Sr2Mg(BO3)2 in No. 12, temp. 600 K
functional: DFT (r2SCAN)
median free path of the heat carriers: 7.2 nm
median group velocity v_g of the heat carriers: 3.1 km s⁻¹
thermal-conductivity-weighted median phonon lifetime: 2.0 ps

YIn(AsO4)2 in No. 119, temp. 600 K
functional: DFT (r2SCAN)
median free path of the heat carriers: 10 nm
median group velocity v_g of the heat carriers: 3.2 km s⁻¹
thermal-conductivity-weighted median phonon lifetime: 3.0 ps

ordered Mg0.75Zn0.25O in No. 215, temp. 600 K
functional: DFT (r2SCAN)
median free path of the heat carriers: 24 nm
median group velocity v_g of the heat carriers: 4.3 km s⁻¹
thermal-conductivity-weighted median phonon lifetime: 6.2 ps

La2HfO5 in No. 63, temp. 300 K
functional: DFT (r2SCAN)
median free path of the heat carriers: 31 nm
median group velocity v_g of the heat carriers: 2.5 km s⁻¹
thermal-conductivity-weighted median phonon lifetime: 8.8 ps

Y2TeO6 in No. 19, temp. 300 K
functional: DFT (r2SCAN)
median free path of the heat carriers: 47 nm
median group velocity v_g of the heat carriers: 3.2 km s⁻¹
thermal-conductivity-weighted median phonon lifetime: 12 ps

ordered BeSn0.5Ge0.5As2 in No. 82, temp. 300 K
functional: DFT (r2SCAN)
median free path of the heat carriers: 290 nm
median group velocity v_g of the heat carriers: 2.6 km s⁻¹
thermal-conductivity-weighted median phonon lifetime: 92 ps

K3AcBi2S6 in C2/m, at 300 K
functional: r2SCAN+rVV10
median free path of the heat carriers: 18 nm
median group velocity v_g of the heat carriers: 1.9 km s⁻¹
thermal-conductivity-weighted median phonon lifetime: 8.8 ps

Si(SO4)2 in No. 12, temp. 600 K
functional: r2SCAN+rVV10
median free path of the heat carriers: 3.8 nm
median group velocity v_g of the heat carriers: 4.8 km s⁻¹
thermal-conductivity-weighted median phonon lifetime: 0.78 ps

InP4N7 in No. 31, temp. 600 K
functional: DFT (r2SCAN)
median free path of the heat carriers: 3.9 nm
median group velocity v_g of the heat carriers: 2.5 km s⁻¹
thermal-conductivity-weighted median phonon lifetime: 1.5 ps

BaV3O8 in No. 2, temp. 600 K
functional: r2SCAN+U
median free path of the heat carriers: 4.4 nm
median group velocity v_g of the heat carriers: 2.5 km s⁻¹
thermal-conductivity-weighted median phonon lifetime: 2.1 ps

Mg14NiMnO16 in P4/mmm, at 300 K
functional: r2SCAN+U
median free path of the heat carriers: 170 nm
median group velocity v_g of the heat carriers: 5.8 km s⁻¹
thermal-conductivity-weighted median phonon lifetime: 31 ps

ordered MgSe0.5S0.5 in No. 115, temp. 600 K
functional: DFT (r2SCAN)
median free path of the heat carriers: 43 nm
median group velocity v_g of the heat carriers: 2.9 km s⁻¹
thermal-conductivity-weighted median phonon lifetime: 15 ps

Ti5Te4 in No. 87, temp. 300 K
functional: DFT (r2SCAN)
remark: These force constants put the top of the spectrum at 262 cm⁻¹, where frozen waves give 276, so the fit is doubtful
median free path of the heat carriers: 30 nm
median group velocity v_g of the heat carriers: 2.2 km s⁻¹
thermal-conductivity-weighted median phonon lifetime: 13 ps

BaZnGeSe4 in No. 40, temp. 300 K
functional: r2SCAN+rVV10
median free path of the heat carriers: 36 nm
median group velocity v_g of the heat carriers: 1.6 km s⁻¹
thermal-conductivity-weighted median phonon lifetime: 19 ps

BiSe2 in No. 12, temp. 300 K
functional: r2SCAN+rVV10
median free path of the heat carriers: 23 nm
median group velocity v_g of the heat carriers: 1.5 km s⁻¹
thermal-conductivity-weighted median phonon lifetime: 14 ps

CaHfV2O8 in No. 119, temp. 300 K
functional: DFT (r2SCAN)
median free path of the heat carriers: 19 nm
median group velocity v_g of the heat carriers: 3.0 km s⁻¹
thermal-conductivity-weighted median phonon lifetime: 5.0 ps